Simulation summary

Formula; System; Theory; Remark; Removal energy of the most easily removed site found, with surface species providing any ligands [eV]
initially clean Nb(110) after adsorption of 26.1 O atoms per nm²; removal of one surface atom as NbO2(g), 0.92 nm² slab cell; RPBE//r2SCAN+rVV10; "not checked against measurements; a rebuilt layer, which a real surface needn't reach; an upper bound"; 7.90
initially clean Rh(100) after adsorption of 0.9 Br atoms per nm²; removal of one surface atom as Rh(g), 1.15 nm² slab cell; rev-vdW-DF2//r2SCAN+rVV10; "not checked against measurements; an upper bound"; 6.68
initially bare Al(100), after adsorbing 12.6 I per nm²; removal of one surface atom as AlI3(g), 1.27 nm² cell; rev-vdW-DF2//r2SCAN+rVV10; "not checked against measurements; a lower structure may exist; a rebuilt layer, which a real surface needn't reach; an upper bound"; 0.48
rearranged form of amorphous Al2O3 with OH, after adsorbing 3.6 HF per nm²; removal of one surface atom as H2O(g), 1.11 nm² cell; rev-vdW-DF2//r2SCAN+rVV10; "not checked against measurements; a rebuilt layer, which a real surface needn't reach; an upper bound; one patch of a glass that a learned potential made"; 1.13
initially bare Si(111), with adatoms and rest atoms (2×2), after adsorbing 11.7 Br per nm²; removal of one surface atom as SiBr3(g), 1.53 nm² cell; HSE06//r2SCAN+rVV10; "not checked against measurements; a rebuilt layer, which a real surface needn't reach; an upper bound; this coverage is unstable against its neighbours, or a lower structure was missed"; 0.57
initially bare HfN(100), after adsorbing 7.4 F per nm²; removal of one surface atom as HfF(g), 0.81 nm² cell; r2SCAN+rVV10; "not checked against measurements; an upper bound; r2SCAN+rVV10's magnetism here may be an artefact"; 7.33
restructured α-cristobalite-phase SiO2(101) with NH2 present, after adsorbing 3.7 HF per square nanometre; removal of one surface atom as SiF4(g), 1.63 nm² slab cell; HSE06//r2SCAN+rVV10; "not checked against measurements; an upper bound; the surface is metastable, as it has a lower form"; 9.47
GaN(10-10) terminated with one F per top Ga and one H per top N, after adsorption of 1.0 HF per nm²; removal of one surface atom as NH3(g), 0.99 nm² slab cell; rev-vdW-DF2//r2SCAN+rVV10; "not checked against measurements; an upper bound"; 2.59
H-passivated Ge(111), one H per top Ge, with 21.7 nm⁻² O added by adsorption; removal of one surface atom as GeO(g), 1.25 nm² slab cell; RPBE//r2SCAN+rVV10; "not checked against measurements; a rebuilt layer, which a real surface needn't reach; an upper bound"; 3.00
initially clean Ag(111) after adsorption of 20.8 H atoms per nm²; removal of one surface atom as Ag(g), 0.86 nm² slab cell; rev-vdW-DF2//r2SCAN+rVV10; "not checked against measurements; a rebuilt layer, which a real surface needn't reach; an upper bound"; 3.15
rearranged bare (0001)-oriented beta-Si3N4 surface after adsorbing 9.3 × 10¹⁴ H atoms/cm²; removal of one surface atom as NH3(g), 1.50 nm² slab cell; r2SCAN+rVV10; "not checked against measurements; a rebuilt layer, which a real surface needn't reach; an upper bound"; 5.45
4H-SiC(11-20), clean before adsorbing 7.5 I nm⁻²; removal of one surface atom as SiI(g), 1.07 nm² slab cell; HSE06//r2SCAN+rVV10; "not checked against measurements; an upper bound"; 7.19
HF-covered tetragonal SrTiO3(001), SrO-terminated, at 9.9 HF per nm², starting from the bare surface; removal of one surface atom as H2O(g), 1.21 nm² slab cell; r2SCAN+rVV10; "not checked against measurements; a rebuilt layer, which a real surface needn't reach; an upper bound"; 1.00
initially clean Au(100) after adsorption of 17.8 F atoms per nm²; removal of one surface atom as AuF(g), 1.34 nm² slab cell; RPBE//r2SCAN+rVV10; "not checked against measurements; a rebuilt layer, which a real surface needn't reach; an upper bound"; 1.49
(100) surface of Si0.5Ge0.5, reconstructed p(2×2) with buckled dimers and initially bare, after adsorbing 13.1 H per square nanometre; removal of one surface atom as GeH2(g), 1.23 nm² slab cell; rev-vdW-DF2//r2SCAN+rVV10; "not checked against measurements; a rebuilt layer, which a real surface needn't reach; an upper bound; one random arrangement of the alloy"; 2.73
initially clean Ir(100) after adsorption of 13.6 I atoms per nm²; removal of one surface atom as IrI4(g), 1.18 nm² slab cell; RPBE//r2SCAN+rVV10; "not checked against measurements; a rebuilt layer, which a real surface needn't reach; an upper bound"; -0.72
Br/GaAs(110) with 11.8 Br atoms nm⁻² adsorbed on the originally clean surface; removal of one surface atom as GaBr3(g), 1.35 nm² slab cell; rev-vdW-DF2//r2SCAN+rVV10; "not checked against measurements; a rebuilt layer, which a real surface needn't reach; an upper bound"; 0.90
initially bare NiSi(010), in the setting Pnma, whose b is the shortest axis, after adsorbing 10.6 S per nm²; removal of one surface atom as SiS(g), 1.13 nm² cell; rev-vdW-DF2//r2SCAN+rVV10; "not checked against measurements; a rebuilt layer, which a real surface needn't reach; an upper bound; the starting surface has a lower form"; 2.96